Simulation summary

Crystal; Symmetry; Case; Method; O Bader charge q (ground state) [e]; Defect-induced change in the Bader charge on oxygen [e]
monoclinic HfO2; P2_1/c; lithium–lutetium defect pair (Li_i–Lu_Hf), charge 0, atom: O with 1 Li at 1.81 Å, 2 Hf at 2.05 to 2.12 Å and 1 Lu at 2.21 Å, 1.8 Å from the defect; r2SCAN; -1.36; -0.06